Relaxed structures from a DFT study of interstitial Ru in BiSbTe3 (P2/m)

They can include metastable forms and reference structures, such as a clean host or a free molecule. Learned potentials proposed many of the starting structures, and made any amorphous part.

A periodic cell (Bi10RuSb10Te30, charge -1, atomic moments summing to 0.8 μB), relaxed in r2SCAN+rVV10 with forces of up to 0.12 eV/Å left:
51
Lattice="-7.5259 8.6777 0.0044 5.0161 4.3389 10.3884 2.5098 8.6777 -10.3928" pbc="T T T"
Sb 1.3 10.895 -8.367
Bi -2.465 13.061 -8.297
Te 0.129 8.662 -6.696
Te 3.744 10.863 -6.641
Te 0.1 13.095 -6.616
Te -3.809 15.15 -6.565
Te -1.094 6.445 -3.807
Te -1.144 10.858 -3.786
Te -4.943 13.129 -3.795
Te -1.148 15.232 -3.761
Te 2.492 8.689 -3.665
Te 2.423 12.966 -3.681
Bi -2.421 13.007 -2.073
Sb 1.327 15.179 -2.061
Sb 1.326 6.494 -2.035
Bi -2.413 8.663 -2.047
Sb -6.315 10.985 -1.984
Bi 5.006 12.997 -2
Bi -2.407 17.358 -2.002
Sb 1.266 10.823 -1.933
Ru -5.386 8.889 -0.879
Te 0.029 4.308 0.013
Te -3.69 6.537 -0.004
Te 0.103 8.624 0.018
Te 3.799 10.818 0.035
Te -3.626 10.859 0.03
Te 0.063 12.996 -0.019
Te -3.695 15.178 0.014
Te 3.797 15.223 0.002
Te 0.061 17.383 0.041
Te 7.308 13.003 0.206
Bi 2.529 4.335 2.006
Bi 2.554 8.645 2.039
Bi -5.013 8.685 2.037
Sb 6.307 10.769 2.037
Bi 2.564 13.034 2.015
Sb -1.175 15.218 1.951
Sb -1.182 6.539 2.088
Sb -1.134 10.846 2.054
Te 5.143 8.527 3.727
Te -2.324 8.691 3.749
Te -2.376 12.972 3.668
Te 1.268 6.474 3.798
Te 1.311 10.854 3.783
Te 1.272 15.18 3.752
Te 0.042 8.508 6.543
Te 3.798 6.443 6.639
Te -3.697 10.907 6.651
Te 0.027 13.008 6.686
Bi 2.52 8.648 8.267
Sb -1.177 10.94 8.334

A periodic cell (Bi10RuSb10Te30, charge -1, atomic moments summing to 0.8 μB), relaxed in r2SCAN+rVV10:
51
Lattice="-7.5259 8.6777 0.0044 5.0161 4.3389 10.3884 2.5098 8.6777 -10.3928" pbc="T T T"
Te 2.48 8.725 -10.362
Sb 1.296 10.892 -8.419
Bi -2.562 13.033 -8.364
Te 0.077 8.704 -6.728
Te 0.067 13.04 -6.703
Te 3.705 10.817 -6.579
Te -3.844 15.195 -6.644
Te -1.199 10.814 -3.808
Te -5.14 13.009 -3.763
Te -1.215 15.227 -3.815
Te -1.215 6.527 -3.735
Te 2.401 8.642 -3.726
Te 2.398 13.049 -3.68
Bi -2.51 12.991 -2.127
Bi -2.537 17.314 -2.061
Sb 1.228 6.521 -1.977
Bi -2.516 8.685 -2.015
Sb 1.21 10.82 -1.999
Sb -6.299 10.885 -2.048
Bi 4.989 13.011 -2.012
Sb 1.223 15.24 -1.994
Te 0.044 8.62 -0.073
Te 0.035 13.016 -0.139
Te -0.04 4.377 -0.003
Te -3.788 6.537 0.014
Te 3.727 10.841 -0.003
Te -3.798 10.892 -0.039
Te -3.752 15.128 0.03
Te 3.728 15.203 -0.003
Te -0.029 17.357 -0.015
Ru -2.27 12.823 1.269
Bi -5.049 8.728 2.033
Sb -1.109 10.7 2.003
Sb 6.243 10.887 2.005
Bi 2.497 13.03 2.007
Bi 2.502 4.371 2.116
Sb -1.261 6.545 2.053
Bi 2.5 8.693 2.079
Sb -1.27 15.151 2.237
Te -2.504 8.678 3.742
Te 1.142 6.607 3.847
Te 5.025 8.797 3.781
Te 1.261 10.887 3.81
Te 1.272 15.149 3.81
Te -2.503 13.135 3.95
Te 3.76 6.543 6.66
Te -0.121 8.764 6.723
Te -3.753 10.843 6.672
Te -0.087 13.037 6.734
Bi 2.527 8.705 8.419
Sb -1.307 10.798 8.474

A periodic cell (Bi10RuSb10Te30, charge -2), relaxed in r2SCAN+rVV10:
51
Lattice="-7.5259 8.6777 0.0044 5.0161 4.3389 10.3884 2.5098 8.6777 -10.3928" pbc="T T T"
Sb 1.242 10.851 -8.317
Bi -2.458 13.034 -8.329
Te 0.146 13.077 -6.685
Te 0.055 8.819 -6.556
Te 3.71 10.798 -6.614
Te -3.784 15.129 -6.617
Te -1.265 6.508 -3.763
Te -1.226 10.862 -3.801
Te 2.453 12.964 -3.753
Te -1.178 15.162 -3.76
Te 2.43 8.639 -3.743
Te -5.069 13.043 -3.656
Sb 1.222 6.517 -2.058
Bi 5.005 12.97 -2.057
Bi -2.469 8.698 -2.007
Sb 1.239 10.825 -2.041
Bi -2.467 13.002 -2.009
Sb 1.238 15.129 -1.997
Bi -2.474 17.306 -1.963
Sb -6.299 10.813 -1.906
Te 0.08 12.938 -0.091
Te 0.173 17.323 -0.124
Te -0.013 4.373 0.029
Te -3.749 6.522 0.005
Te 3.686 6.457 -0.04
Te -0.014 8.705 -0.029
Te -3.77 10.846 0.003
Te 3.727 10.818 -0.005
Te 3.769 15.164 0.016
Ru -2.181 17.017 1.114
Bi 2.492 4.342 2.044
Sb -1.19 6.544 1.963
Bi -5.069 8.664 2.029
Sb -1.237 10.878 2.041
Sb -1.034 14.99 1.999
Bi 2.565 8.682 2.098
Sb 6.224 10.709 2.066
Bi 2.555 13.071 2.181
Te -2.43 8.694 3.684
Te -2.514 12.97 3.736
Te 1.238 6.475 3.797
Te 5.056 8.74 3.825
Te 1.141 10.938 3.846
Te 1.342 15.261 3.903
Te -3.701 10.858 6.645
Te 3.798 6.495 6.664
Te -0.095 8.695 6.722
Te -0.116 13.105 6.725
Bi 2.501 8.655 8.386
Sb -1.266 10.906 8.403
Te -2.507 13.027 10.362

A periodic cell (Bi10RuSb10Te30, charge -2), relaxed in r2SCAN+rVV10 with forces of up to 0.16 eV/Å left:
51
Lattice="-7.5259 8.6777 0.0044 5.0161 4.3389 10.3884 2.5098 8.6777 -10.3928" pbc="T T T"
Sb 1.2 10.796 -8.469
Bi -2.543 13.03 -8.468
Te 0.061 8.653 -6.773
Te 0.068 13.013 -6.794
Te 3.663 10.848 -6.702
Te -3.805 15.175 -6.693
Te -1.18 6.492 -3.753
Te 2.414 8.627 -3.759
Te -1.15 10.808 -3.803
Te -1.256 15.169 -3.829
Te -1.274 19.462 -3.769
Te -5.163 13.019 -3.743
Te 2.403 13.01 -3.742
Bi -2.529 12.975 -2.167
Bi -2.499 8.627 -2.111
Bi 5.015 13.021 -2.076
Sb 1.229 10.833 -1.991
Sb -6.257 10.867 -2.015
Sb 1.166 15.097 -2.043
Bi -2.597 17.339 -2.044
Sb 1.237 6.557 -1.928
Te -0.016 12.983 -0.212
Te -0.054 4.34 -0.068
Te 0.001 8.681 -0.089
Te -3.808 10.832 -0.102
Te 3.722 15.152 -0.068
Te -0.015 17.336 -0.094
Te -3.804 6.512 -0.022
Te 3.758 10.843 -0.05
Te 7.506 12.991 -0.029
Te -3.757 15.155 -0.005
Bi 2.379 4.301 1.815
Bi 2.545 8.65 1.902
Sb -1.263 6.578 1.995
Bi -5.007 8.714 2
Sb 6.241 10.816 1.976
Bi 2.231 13.012 2.153
Sb -1.094 11.129 2.32
Sb -1.11 14.927 2.402
Te 1.199 6.491 3.651
Te -2.418 8.661 3.713
Te 5.055 8.673 3.705
Te -2.779 12.972 3.919
Ru -0.135 12.997 3.94
Te 1.461 10.761 3.986
Te 1.421 15.3 3.994
Te 3.742 6.516 6.572
Te -0.145 8.689 6.636
Te -0.111 13.012 6.642
Bi 2.429 8.614 8.295
Sb -1.36 10.714 8.429

A periodic cell (Bi20RuSb20Te60, atomic moments summing to 1.6 μB), relaxed in r2SCAN+rVV10:
101
Lattice="10.0357 4.3389 -10.3972 -2.5098 13.0166 10.3928 12.5419 4.3389 10.384" pbc="T T T"
Te 10.023 4.36 -10.343
Te 7.595 4.331 -6.664
Te 11.23 6.495 -6.602
Te 6.332 6.511 -3.715
Te 13.876 6.524 -3.707
Te 9.962 8.694 -3.653
Te 9.982 4.348 -3.647
Bi 5.017 4.319 -2.024
Sb 8.773 6.503 -1.961
Bi 12.544 8.685 -1.991
Sb 8.737 10.832 -1.963
Sb 16.29 6.479 -1.919
Te 3.761 2.155 0.026
Te 7.532 4.341 0.041
Te 11.294 6.515 0.028
Te 7.544 8.702 0.008
Te 15.051 8.671 0.044
Te 18.827 10.834 0.001
Te 11.294 10.866 0.021
Te 15.037 13.016 0.008
Te 11.305 15.19 0.039
Te 3.759 6.501 0.058
Te 7.522 13.007 0.052
Sb 6.295 6.511 2.026
Sb 13.853 6.53 2.003
Bi 10.045 8.684 2.047
Sb 21.346 10.831 2.036
Sb 6.287 10.857 2.04
Sb 13.803 10.852 2.014
Bi 17.548 13.012 2.036
Sb 6.292 15.189 2.036
Sb 13.807 15.183 2.032
Bi 2.523 4.321 2.058
Bi 10.005 4.32 2.052
Bi 2.5 8.653 2.056
Bi 17.561 8.682 2.053
Bi 10.032 13.017 2.063
Bi 10.026 17.352 2.057
Te 5.097 4.334 3.718
Te 5.09 8.671 3.708
Te 12.62 8.675 3.706
Te 5.082 13.013 3.719
Te 12.612 13.01 3.72
Te 20.138 13.004 3.693
Te 12.608 17.35 3.718
Te 1.21 6.491 3.795
Te 8.727 6.508 3.768
Te 16.245 6.508 3.78
Te 8.721 10.84 3.781
Te 16.243 10.843 3.772
Te 8.721 15.179 3.789
Te 16.239 15.182 3.756
Te 7.475 4.364 6.725
Te 3.822 6.521 6.668
Te 11.344 6.561 6.674
Te 14.984 8.67 6.722
Te -0.136 8.841 6.684
Te 3.89 10.859 6.679
Te 11.362 10.872 6.679
Te 14.981 13.034 6.741
Te 3.82 15.19 6.663
Te 11.362 15.206 6.674
Te 18.864 15.159 6.676
Te 14.997 17.37 6.743
Te 7.466 8.697 6.75
Te 7.476 13.035 6.754
Bi 10.05 4.367 8.353
Sb 6.274 6.508 8.401
Sb 13.769 6.54 8.396
Bi 2.528 8.71 8.361
Bi 10.036 8.711 8.416
Bi 2.531 13.01 8.351
Bi 10.054 13.033 8.403
Bi 17.555 13.004 8.406
Sb 13.789 15.199 8.433
Bi 17.583 17.34 8.38
Bi 10.051 17.368 8.4
Sb 6.286 10.858 8.461
Sb 13.767 10.898 8.46
Sb 6.304 15.193 8.471
Sb -1.263 10.863 8.569
Te 12.557 8.671 10.419
Te 8.8 10.869 10.448
Te 5.007 13.024 10.421
Te 12.563 13.002 10.406
Te 8.768 15.193 10.412
Te 16.314 15.206 10.407
Te 12.558 17.378 10.403
Te 16.319 19.524 10.422
Sb 11.348 10.82 12.409
Sb 3.755 15.188 12.406
Bi 15.044 17.391 12.434
Bi 7.489 13.054 12.45
Sb 11.312 15.187 12.68
Te 10.066 12.97 14.215
Te 6.188 15.195 14.184
Te 10.076 17.391 14.21
Te 13.856 15.184 14.302
Ru 11.323 15.165 15.365
Te 8.981 15.189 17.01
Te 12.416 17.223 17.062

A periodic cell (Bi20RuSb20Te60, charge +1, atomic moments summing to 0.8 μB), relaxed in r2SCAN+rVV10:
101
Lattice="10.0357 4.3389 -10.3972 -2.5098 13.0166 10.3928 12.5419 4.3389 10.384" pbc="T T T"
Te 10.018 4.363 -10.315
Te 7.595 4.334 -6.654
Te 11.229 6.484 -6.589
Te 6.328 6.503 -3.71
Te 13.879 6.533 -3.708
Te 9.973 4.346 -3.645
Te 9.96 8.694 -3.646
Bi 5.01 4.302 -2.032
Sb 8.767 6.5 -1.956
Bi 12.541 8.687 -1.983
Sb 16.297 6.488 -1.925
Sb 8.736 10.819 -1.947
Te 3.769 2.143 0.031
Te 11.293 6.512 0.033
Te 7.539 8.701 0.009
Te 11.292 10.864 0.027
Te 15.046 13.007 0.01
Te 7.524 4.347 0.051
Te 3.741 6.507 0.082
Te 15.053 8.666 0.051
Te 7.516 12.995 0.08
Te 11.32 15.18 0.067
Sb 6.287 6.507 2.045
Sb 13.86 6.553 1.994
Sb 13.809 10.856 2.018
Sb 13.814 15.181 2.045
Bi 2.53 4.294 2.059
Bi 9.985 4.319 2.053
Bi 2.468 8.625 2.054
Bi 10.041 8.681 2.05
Bi 17.568 8.69 2.053
Sb 6.278 10.844 2.06
Sb 21.344 10.828 2.058
Bi 10.028 13.006 2.085
Bi 17.546 13.038 2.062
Sb 6.29 15.178 2.055
Bi 10.028 17.336 2.074
Te 5.094 4.327 3.726
Te 5.07 8.665 3.718
Te 12.62 8.672 3.709
Te 5.069 13.003 3.728
Te 12.622 13.01 3.727
Te 20.141 13.023 3.706
Te 12.618 17.343 3.726
Te 1.212 6.473 3.793
Te 8.724 6.508 3.78
Te 16.246 6.525 3.783
Te 8.711 10.826 3.795
Te 16.248 10.846 3.771
Te 8.72 15.17 3.806
Te 16.259 15.192 3.769
Te 7.483 4.37 6.728
Te 3.817 6.522 6.67
Te 11.332 6.574 6.679
Te 7.464 8.705 6.75
Te 14.972 8.666 6.727
Te -0.144 8.856 6.716
Te 3.884 10.853 6.675
Te 11.356 10.885 6.673
Te 14.981 13.031 6.739
Te 18.864 15.139 6.682
Te 3.811 15.182 6.67
Te 11.358 15.212 6.666
Te 15.005 17.37 6.744
Te 7.463 13.04 6.754
Bi 2.522 12.981 8.347
Bi 10.065 4.409 8.365
Sb 6.274 6.518 8.394
Sb 13.743 6.567 8.425
Bi 2.537 8.708 8.371
Bi 10.027 8.736 8.421
Bi 10.044 13.046 8.395
Bi 17.55 12.988 8.411
Sb 13.783 15.203 8.42
Bi 17.58 17.288 8.396
Bi 10.051 17.379 8.391
Sb 6.282 10.862 8.466
Sb 13.758 10.91 8.45
Sb 6.294 15.195 8.469
Sb -1.267 10.851 8.628
Te 8.805 6.491 10.375
Te 12.553 8.67 10.418
Te 8.794 10.879 10.45
Te 5.01 13.025 10.428
Te 12.552 13.007 10.404
Te 8.77 15.201 10.413
Te 16.316 15.211 10.397
Te 12.555 17.377 10.4
Te 16.317 19.514 10.434
Sb 11.352 10.822 12.41
Bi 7.488 13.078 12.449
Sb 3.756 15.181 12.409
Bi 15.036 17.426 12.427
Sb 11.292 15.217 12.648
Te 10.093 13.001 14.211
Te 6.19 15.196 14.194
Te 10.079 17.373 14.211
Te 13.787 15.192 14.297
Ru 11.284 15.19 15.416
Te 9.032 15.182 17.022
Te 12.39 17.195 17.088

A periodic cell (Bi20RuSb20Te60, charge +3, atomic moments summing to 0.7 μB), relaxed in r2SCAN+rVV10:
101
Lattice="10.0357 4.3389 -10.3972 -2.5098 13.0166 10.3928 12.5419 4.3389 10.384" pbc="T T T"
Te 10.02 4.387 -10.288
Te 7.608 4.354 -6.636
Te 11.233 6.51 -6.578
Te 9.991 4.341 -3.66
Te 6.341 6.498 -3.712
Te 13.895 6.539 -3.719
Te 9.955 8.693 -3.647
Bi 5.016 4.3 -2.038
Sb 8.789 6.485 -1.977
Sb 16.32 6.498 -1.957
Bi 12.54 8.683 -1.992
Sb 8.703 10.755 -1.901
Te 3.779 2.151 0.038
Te 11.316 6.517 0.031
Te 7.562 8.721 -0.01
Te 11.303 10.881 0.016
Te 7.565 4.35 0.067
Te 3.772 6.507 0.093
Te 15.069 8.669 0.054
Te 7.521 13.003 0.1
Te 11.336 15.199 0.077
Sb 13.921 6.608 1.958
Bi 2.503 8.619 2.047
Sb 13.827 10.883 2.024
Bi 2.534 4.303 2.06
Bi 9.993 4.319 2.053
Sb 6.3 6.487 2.105
Bi 10.083 8.704 2.05
Bi 17.602 8.723 2.053
Sb 21.35 10.842 2.083
Sb 6.295 10.854 2.08
Bi 10.043 13.021 2.09
Bi 17.571 13.061 2.056
Sb 6.313 15.192 2.074
Sb 13.828 15.19 2.06
Bi 10.038 17.353 2.091
Te 5.102 4.343 3.744
Te 5.081 8.663 3.742
Te 12.659 8.688 3.702
Te 5.085 13.015 3.74
Te 12.638 13.023 3.736
Te 20.139 13.065 3.718
Te 12.636 17.357 3.738
Te 1.228 6.496 3.797
Te 8.761 6.52 3.788
Te 16.281 6.56 3.769
Te 8.738 10.839 3.799
Te 16.267 10.873 3.764
Te 8.739 15.184 3.82
Te 16.281 15.213 3.769
Te 7.504 4.379 6.711
Te 3.816 6.528 6.653
Te 11.358 6.588 6.678
Te 7.474 8.72 6.722
Te 14.988 8.665 6.734
Te -0.17 8.913 6.727
Te 3.901 10.875 6.657
Te 11.389 10.888 6.665
Te 7.481 13.045 6.743
Te 14.993 13.031 6.724
Te 18.865 15.135 6.687
Te 3.828 15.181 6.672
Te 11.379 15.216 6.653
Te 15.027 17.372 6.733
Bi 2.562 8.732 8.344
Bi 2.53 12.973 8.336
Bi 10.077 4.429 8.361
Sb 6.289 6.553 8.352
Bi 10.037 8.757 8.403
Sb 13.785 10.914 8.443
Bi 17.55 12.98 8.394
Bi 10.074 13.055 8.379
Sb 13.807 15.211 8.407
Bi 17.595 17.288 8.402
Bi 10.076 17.384 8.376
Sb 13.733 6.592 8.46
Sb 6.309 10.888 8.455
Sb 6.316 15.2 8.459
Sb -1.256 10.853 8.673
Te 8.806 6.516 10.362
Te 5.001 8.686 10.386
Te 12.556 8.691 10.42
Te 8.807 10.897 10.441
Te 5.023 13.033 10.427
Te 12.576 13.01 10.395
Te 8.794 15.206 10.405
Te 16.333 15.217 10.394
Te 12.582 17.388 10.386
Te 16.339 19.533 10.433
Sb 11.371 10.877 12.444
Bi 7.489 13.099 12.431
Sb 3.766 15.184 12.423
Bi 15.073 17.464 12.414
Sb 11.346 15.244 12.579
Te 10.116 13.047 14.218
Te 6.198 15.2 14.189
Te 10.152 17.338 14.187
Te 13.786 15.211 14.257
Ru 11.337 15.192 15.449
Te 9.06 15.192 17.052
Te 12.378 17.198 17.102

A periodic cell (Bi20RuSb20Te60, charge +2), relaxed in r2SCAN+rVV10:
101
Lattice="10.0357 4.3389 -10.3972 -2.5098 13.0166 10.3928 12.5419 4.3389 10.384" pbc="T T T"
Te 10.005 4.369 -10.278
Te 7.591 4.348 -6.627
Te 11.212 6.508 -6.563
Te 9.969 4.322 -3.656
Te 6.329 6.475 -3.71
Te 13.876 6.525 -3.717
Te 9.945 8.67 -3.635
Bi 5.001 4.29 -2.027
Sb 8.773 6.473 -1.963
Bi 12.531 8.681 -1.981
Sb 16.305 6.485 -1.947
Sb 8.687 10.748 -1.894
Te 3.754 2.143 0.048
Te 11.293 6.503 0.037
Te 7.542 8.71 -0.002
Te 11.288 10.868 0.033
Te 15.026 13.013 -0.002
Te 7.541 4.342 0.075
Te 3.754 6.499 0.096
Te 15.048 8.653 0.068
Te 7.505 12.988 0.109
Te 11.315 15.189 0.089
Sb 13.9 6.586 1.962
Sb 13.803 10.866 2.037
Bi 2.505 4.289 2.07
Bi 9.98 4.313 2.067
Sb 6.276 6.47 2.106
Bi 2.488 8.607 2.067
Bi 10.054 8.68 2.057
Bi 17.576 8.704 2.071
Sb 6.277 10.847 2.09
Sb 21.34 10.825 2.076
Bi 10.025 13.003 2.102
Bi 17.555 13.046 2.073
Sb 6.291 15.185 2.076
Sb 13.805 15.174 2.061
Bi 10.015 17.342 2.1
Te 5.063 8.662 3.749
Te 12.635 8.685 3.71
Te 5.062 13.019 3.744
Te 12.619 13.02 3.748
Te 20.136 13.061 3.717
Te 12.619 17.357 3.746
Te 5.08 4.338 3.754
Te 1.206 6.498 3.819
Te 8.738 6.515 3.801
Te 16.258 6.545 3.778
Te 8.719 10.831 3.817
Te 16.243 10.867 3.784
Te 8.716 15.181 3.83
Te 16.26 15.204 3.78
Te 7.494 4.36 6.714
Te 3.806 6.514 6.662
Te 11.333 6.573 6.674
Te 14.968 8.634 6.734
Te 7.46 8.695 6.728
Te -0.172 8.871 6.72
Te 3.897 10.845 6.674
Te 11.365 10.867 6.668
Te 7.458 13.021 6.749
Te 14.979 13.014 6.723
Te 18.854 15.116 6.69
Te 3.798 15.16 6.667
Te 11.363 15.197 6.659
Te 15.013 17.352 6.737
Bi 2.518 12.959 8.339
Bi 10.057 4.422 8.368
Sb 6.279 6.54 8.36
Sb 13.709 6.579 8.445
Bi 2.546 8.717 8.37
Bi 10.022 8.749 8.414
Sb 13.763 10.907 8.449
Bi 10.051 13.046 8.388
Bi 17.538 12.971 8.4
Sb 13.795 15.198 8.414
Bi 17.582 17.273 8.413
Bi 10.055 17.375 8.382
Sb 6.296 10.869 8.469
Sb 6.293 15.189 8.465
Sb -1.275 10.825 8.662
Te 8.787 6.5 10.375
Te 12.546 8.674 10.419
Te 8.796 10.882 10.45
Te 5.001 13.021 10.435
Te 12.568 13.002 10.39
Te 8.761 15.194 10.403
Te 16.319 15.203 10.401
Te 12.56 17.376 10.391
Te 16.317 19.518 10.442
Bi 7.467 13.087 12.445
Sb 3.738 15.168 12.424
Bi 15.049 17.445 12.413
Sb 11.354 10.875 12.456
Sb 11.319 15.224 12.623
Te 6.169 15.198 14.197
Te 10.123 17.34 14.213
Te 10.07 13.032 14.252
Te 13.774 15.204 14.281
Ru 11.311 15.17 15.476
Te 9.024 15.174 17.053
Te 12.373 17.168 17.098

A periodic cell (Bi20RuSb20Te60, charge -1, atomic moments summing to 0.8 μB), relaxed in r2SCAN+rVV10:
101
Lattice="10.0357 4.3389 -10.3972 -2.5098 13.0166 10.3928 12.5419 4.3389 10.384" pbc="T T T"
Te 7.592 4.368 -6.706
Te 11.227 6.548 -6.638
Te 10.022 4.432 -3.794
Te 6.338 6.539 -3.805
Te 13.875 6.537 -3.762
Te 9.989 8.74 -3.713
Bi 5.016 4.366 -2.099
Sb 8.795 6.538 -2.07
Sb 16.291 6.537 -1.984
Bi 12.553 8.691 -2.012
Sb 8.765 10.864 -1.982
Te 3.67 2.174 -0.1
Te 7.558 4.411 -0.104
Te 3.763 6.515 -0.019
Te 11.268 6.5 -0.021
Te 7.522 8.687 -0.019
Te 15.045 8.672 0.001
Te 11.281 10.861 0.013
Te 18.794 10.869 0.022
Te 7.535 13.043 0.007
Sb 6.102 2.438 1.697
Sb 6.249 6.534 2.047
Sb 13.795 6.503 1.958
Bi 2.494 8.696 2
Bi 10.005 8.665 2.007
Bi 17.534 8.707 2.031
Sb 6.293 10.871 1.969
Sb 21.324 10.879 1.973
Bi 17.51 13.081 2.042
Sb 6.293 15.213 1.986
Bi 9.971 4.28 2.057
Bi 2.487 4.38 2.063
Sb 13.774 10.868 2.058
Bi 10.056 13.012 2.072
Sb 13.71 15.258 2.068
Bi 10.057 17.374 2.072
Te 16.216 6.516 3.739
Te 12.593 8.648 3.669
Te 5.078 8.717 3.683
Te 8.695 10.844 3.743
Te 5.087 13.041 3.678
Te 20.122 13.047 3.685
Te 5.029 4.443 3.788
Te 1.195 6.535 3.756
Te 8.703 6.494 3.752
Te 16.228 10.883 3.772
Te 12.533 12.858 3.816
Te 8.725 15.217 3.763
Te 16.205 15.292 3.769
Te 12.595 17.312 3.832
Te 11.302 6.516 6.596
Te 3.829 10.841 6.616
Te 11.329 10.827 6.635
Te 3.824 15.209 6.576
Te 11.348 15.167 6.624
Te 18.884 15.205 6.625
Te 7.443 4.338 6.716
Te 3.819 6.533 6.652
Te 7.475 8.606 6.665
Te -0.052 8.704 6.721
Te 14.955 8.69 6.654
Te 7.466 13.018 6.666
Te 14.977 13.023 6.68
Te 14.985 17.358 6.706
Sb 13.734 6.514 8.33
Bi 2.483 13.041 8.288
Bi 17.567 13.034 8.338
Sb 6.277 15.241 8.319
Bi 10.045 17.378 8.324
Bi 10.037 4.372 8.367
Sb 6.239 6.557 8.409
Bi 2.516 8.707 8.379
Bi 10.019 8.691 8.37
Sb 6.272 10.818 8.373
Sb -1.264 10.888 8.398
Sb 13.769 10.852 8.386
Bi 10.021 13.023 8.351
Sb 13.779 15.2 8.381
Bi 17.583 17.379 8.36
Te 5.051 13.042 10.08
Te 12.543 4.369 10.385
Te 5.015 8.729 10.402
Te 12.542 8.682 10.373
Te 1.262 10.902 10.398
Te 8.762 10.855 10.386
Te 12.534 13.015 10.385
Te 8.758 15.209 10.352
Te 16.299 15.196 10.373
Te 12.535 17.347 10.377
Te 16.309 19.551 10.395
Sb 11.3 10.877 12.403
Bi 7.583 13.097 12.437
Sb 11.308 15.172 12.411
Bi 15.038 17.38 12.401
Ru 4.786 13.337 12.637
Te 13.745 15.213 14.132
Te 10.059 17.349 14.058
Te 10.242 13.017 14.165
Te 6.213 15.114 14.234
Te 8.849 15.196 17.04
Te 12.392 17.353 17.017

A periodic cell (Bi20RuSb20Te60, charge -2), relaxed in r2SCAN+rVV10:
101
Lattice="10.0357 4.3389 -10.3972 -2.5098 13.0166 10.3928 12.5419 4.3389 10.384" pbc="T T T"
Te 7.591 4.364 -6.714
Te 11.224 6.556 -6.642
Te 10.025 4.442 -3.801
Te 6.339 6.528 -3.808
Te 13.889 6.552 -3.782
Te 9.989 8.758 -3.724
Bi 5.024 4.348 -2.096
Sb 8.8 6.516 -2.074
Sb 16.291 6.549 -2
Bi 12.553 8.691 -2.032
Sb 8.771 10.862 -1.994
Te 3.686 2.173 -0.092
Te 7.569 4.413 -0.12
Te 3.768 6.514 -0.03
Te 11.275 6.502 -0.041
Te 7.521 8.688 -0.032
Te 15.044 8.663 -0.006
Te 11.282 10.861 0.009
Te 18.788 10.866 0.03
Te 7.53 13.04 0.004
Sb 6.133 2.427 1.739
Sb 13.8 6.494 1.943
Sb 6.294 10.865 1.943
Sb 6.247 6.526 2.038
Bi 2.496 8.689 1.987
Bi 10.002 8.658 1.988
Bi 17.53 8.708 2.022
Sb 21.319 10.879 1.967
Bi 17.493 13.098 2.038
Sb 6.291 15.204 1.973
Sb 13.692 15.299 2.027
Bi 9.982 4.284 2.063
Bi 2.493 4.375 2.05
Sb 13.76 10.868 2.078
Bi 10.064 13.002 2.078
Bi 10.052 17.376 2.08
Te 1.203 6.53 3.744
Te 8.706 6.495 3.746
Te 16.214 6.507 3.73
Te 12.589 8.627 3.659
Te 5.081 8.707 3.668
Te 8.686 10.831 3.73
Te 5.084 13.032 3.659
Te 20.114 13.047 3.677
Te 5.026 4.451 3.789
Te 16.226 10.884 3.77
Te 12.513 12.816 3.836
Te 8.72 15.211 3.76
Te 16.185 15.318 3.763
Te 12.559 17.291 3.843
Te 11.315 6.514 6.595
Te 3.833 10.847 6.627
Te 11.323 10.809 6.639
Te 3.825 15.194 6.582
Te 11.341 15.158 6.618
Te 18.886 15.207 6.618
Te 7.454 4.338 6.702
Te 3.823 6.542 6.651
Te 7.471 8.613 6.678
Te -0.049 8.711 6.716
Te 14.959 8.683 6.65
Te 7.46 13.008 6.673
Te 14.975 13.018 6.668
Te 14.982 17.355 6.69
Bi 10.037 4.372 8.347
Sb 13.74 6.511 8.337
Bi 2.484 13.037 8.312
Bi 10.016 13.019 8.349
Bi 17.566 13.029 8.322
Bi 10.033 17.382 8.305
Bi 17.583 17.384 8.349
Sb 6.235 6.564 8.423
Bi 2.508 8.709 8.377
Bi 10.017 8.694 8.385
Sb 6.266 10.814 8.389
Sb 13.766 10.841 8.377
Sb -1.267 10.898 8.386
Sb 6.273 15.216 8.353
Sb 13.777 15.208 8.366
Te 5.043 13.048 10.096
Te 8.774 15.224 10.33
Te 12.538 4.367 10.378
Te 5.018 8.701 10.382
Te 12.548 8.672 10.361
Te 8.77 10.843 10.377
Te 1.224 10.898 10.379
Te 12.535 13.009 10.377
Te 16.296 15.192 10.357
Te 12.538 17.346 10.356
Te 16.308 19.551 10.388
Sb 11.293 10.889 12.405
Bi 7.518 13.118 12.401
Sb 11.306 15.152 12.414
Bi 15.032 17.375 12.379
Ru 4.774 13.317 12.686
Te 13.755 15.207 14.12
Te 10.065 17.337 14.052
Te 10.24 13.014 14.151
Te 6.224 15.152 14.23
Te 8.832 15.191 17.021
Te 12.392 17.345 17.017
